Simulation summary

Ir substituting for one Si atom in the topmost atomic layer of Si-terminated C54 TiSi2(111), axes a < b < c by BEEF-vdW on rescaled rev-vdW-DF2 geometries (remark: the same calculation in rev-vdW-DF2 missed its lab check on pure metals; the clean surface is partly reconstructed) → E_sub (Ir replacing Si, solid Ir and Si as references) 0.60 eV, seg. energy (ref. like site at depth 4.4 Å, negative favors this site) 0.02 eV
Cu(110) with one Cu atom 1.2 Å below the surface replaced by Mn by r2SCAN+rVV10 on rescaled rev-vdW-DF2 geometries (remark: the same calculation in rev-vdW-DF2 missed its lab check on pure metals) → substitution energy E_sub (references: gas-phase Mn atom, bulk solid Cu) -3.39 eV, seg. energy (ref. like site at depth 3.7 Å, negative favors this site) -0.10 eV
Rh(111) with one Rh atom 2.2 Å below the surface replaced by Mo by r2SCAN+rVV10 on rescaled rev-vdW-DF2 geometries (remark: the same calculation in rev-vdW-DF2 missed its lab check on pure metals; the slab may have a lower magnetic state) → E_sub (Mo replacing Rh, solid Mo and Rh as references) -1.51 eV, seg. energy (ref. like site at depth 4.3 Å, negative favors this site) -0.48 eV
N_Ru in the first atomic plane of stepped Ru(10-15), N relaxes off the site by BEEF-vdW on rescaled rev-vdW-DF2 geometries (remark: the same calculation in rev-vdW-DF2 missed its lab check on pure metals) → substitution energy of N for Ru (N referenced to gas-phase NH3 minus 3/2 H2, Ru to solid Ru) 1.15 eV, seg. energy (ref. like site at depth 3.9 Å, negative favors this site) -2.61 eV
As_Ti defect 4.0 Å beneath the Al-terminated (110) surface of Al3Ti, As relaxes off the site by BEEF-vdW on rescaled rev-vdW-DF2 geometries (remark: the same calculation in rev-vdW-DF2 missed its lab check on pure metals) → substitution energy of As for Ti (As referenced to gas-phase AsH3 minus 3/2 H2, Ti to solid Ti) 1.22 eV
Mo(100) with one Mo atom 1.4 Å below the surface replaced by Cu by r2SCAN+rVV10 on rescaled rev-vdW-DF2 geometries (remark: the same calculation in rev-vdW-DF2 missed its lab check on pure metals) → E_sub (Cu replacing Mo, solid Cu and Mo as references) 1.40 eV, seg. energy (ref. like site at depth 4.6 Å, negative favors this site) 0.00 eV
Sn in place of one Si atom 0.6 Å below the Ni-terminated δ-Ni2Si(100) surface, axes b < a < c, Sn relaxes off the site by BEEF-vdW on rescaled rev-vdW-DF2 geometries (remark: the same calculation in rev-vdW-DF2 missed its lab check on pure metals; the clean slab may be magnetic) → Sn-for-Si substitution energy vs. α-Sn(s) and Si(s) 0.37 eV
substitutional Al on the Ru site in amorphous Ru46W28N26, mean over sites by PBEsol on r2SCAN geometries (remark: not checked against measurements; a learned potential made the glass; only 2 sites gave a value) → substitution energy with bulk Al and bulk Ru as reference states -1.15 eV